Simulation summary

## Cd4SSe2Te (Pm, No. 6), (001) in-plane biaxial strain of +2%
PBEsol results
remark: doubtful: the gap is so narrow that the bands may be inverted
hole mass (harmonic mean over directions): 0.159 m_e

## Au3AsSe3 (R3c)
PBEsol results
hole mass (harmonic mean over directions): 0.478 m_e

## LiAlSi2N4 (I-4, No. 82)
PBE+D2 results
remark: doubtful
hole mass (harmonic mean over directions): 2.379 m_e

## TlO4Cl (F-43m, No. 216), (110) in-plane biaxial strain of +2.25%
LDA results
remark: doubtful
hole mass (harmonic mean over directions): 2.259 m_e

## Li2SbNbO6 (Amm2, No. 38)
PBE results
hole mass (harmonic mean over directions): 2.551 m_e

## In4AlGaSe3S3 (Cm, No. 8)
r²SCAN results
hole mass (harmonic mean over directions): 0.429 m_e

## InGa3AlN5 (P1), P1 order with 80% unlike pairs
PBE results
hole mass (harmonic mean over directions): 0.388 m_e
energy relative to the Cm order: -2.687 meV/atom

## AgBiO2 (R-3m, No. 166), (0001) in-plane biaxial strain of +1.5%
r²SCAN results
hole mass (harmonic mean over directions): 1.487 m_e
energy relative to the unstrained cell: 2.934 meV/atom
mean in-plane stress, positive in tension: 1.690 GPa